Calculated properties

At the LDA level, BiSbTe2S (P2/m) shows an energy of mixing from Bi2Te2S and Sb2Te2S in the R-3m structure of 2.467 meV/atom and a highest zone-centre vibration of the computed cell of 205.8 cm⁻¹.